At the EAM (force field) level, L12 Zr3Al shows an energy of mixing from Zr and Al in the Fm-3m structure of 35.99 meV/atom.